Simulation summary

La6Sn2ON (Fm-3m) by r2SCAN+rVV10 => real part of the dielectric function at 633 nm 1.9, imaginary part of the dielectric constant at a wavelength of 633 nm 14